Computed values

Within r2SCAN with HSE06 band edges, ZrVSi on a H-terminated diamond(100) substrate (remark: this method failed its lab check) is found to have an electron barrier of 4.94 eV and a hole barrier of 0.35 eV.
FeB₄ on a ZnO(10-10) substrate was studied in r2SCAN with HSE06 band edges (remark: this method failed its lab check), where its electron barrier equals -0.33 eV and its hole barrier equals 2.83 eV.
Within r2SCAN with HSE06 band edges, Hf on an AlN(000-1) substrate (remark: this method failed its lab check) is found to have an electron barrier of 0.02 eV and a hole barrier of 5.59 eV.
a Hf₂Ge(211) contact to AlNbO₄(001) was studied in r2SCAN+rVV10 with HSE06 band edges (remark: this method failed a lab check: a barrier's change between two metals on one substrate), where its electron barrier equals 0.43 eV and its hole barrier equals 4.69 eV.
Within r2SCAN+rVV10 with HSE06 band edges, 1L GaS on a Sn(100) electrode (remark: this method failed a lab check: a barrier's change between two contacts, against spectra) is found to have an electron barrier of 0.674 eV and a hole barrier of 2.60 eV.
VN on a c-BN(110) substrate was studied in r2SCAN with HSE06 band edges (remark: this method failed its lab check), where its electron barrier equals 3.20 eV and its hole barrier equals 2.58 eV.
amorphous Y0.6Si0.4O1.7 on SiGe was studied in r2SCAN with hybrid band edges (remark: a learned potential made the glass; this method failed its lab check), where its electron barrier equals 2.466 eV and its hole barrier equals 3.56 eV.
Within r2SCAN with HSE06 band edges, Ga on a BP(001) substrate (remark: this method failed a lab check: a barrier's change between two contacts on one III–V crystal; this method failed a lab check: a barrier's change between two nitrides or other such compounds on Si or Ge) is found to have an electron barrier of 0.77 eV and a hole barrier of 1.18 eV.
Within r2SCAN+rVV10 with HSE06 band edges, V(110) in contact with rock salt-type NaF(001) is found to have an electron barrier of 2.31 eV.
Within r2SCAN with HSE06 band edges, HfOs on a CdSe(0001) substrate (remark: this method failed its lab check) is found to have an electron barrier of -0.13 eV and a hole barrier of 1.55 eV.
a HfTe₂(0001) contact to TbVO₄(110) was studied in r2SCAN+rVV10 with HSE06 band edges (remark: this method failed a lab check: a barrier's change between two metals on one substrate; 4f levels left out), where its electron barrier equals 0.57 eV and its hole barrier equals 3.89 eV.
Within r2SCAN with hybrid band edges, 4H-SiC with an amorphous Ge₀.₇Al₀.₃O₁.₈₅ overlayer (remark: a learned potential made the glass; this method failed a lab check: barrier for electrons) is found to have an electron barrier of -0.005 eV.
Pm-3m PdCu3(110) on F-43m HfPdSn(110) was studied in r2SCAN+rVV10 with HSE06 band edges (remark: this method failed a lab check: a barrier's change between two metals on one substrate), where its electron barrier equals 0.29 eV and its hole barrier equals 0.29 eV.
Nb(110) in contact with rock salt-type MgO(110) was studied in r2SCAN+rVV10 with HSE06 band edges, where its electron barrier equals 2.46 eV.
a Nb₂Se(001) contact to Na₂HgO₂(001) was studied in r2SCAN+rVV10 with HSE06 band edges (remark: this method failed a lab check: a barrier's change between two metals on one substrate), where its electron barrier equals 1.90 eV and its hole barrier equals 0.89 eV.
Within r2SCAN with HSE06 band edges, ScSn₂ on an InP(100) substrate (remark: this method failed its lab check) is found to have an electron barrier of 0.27 eV and a hole barrier of 1.07 eV.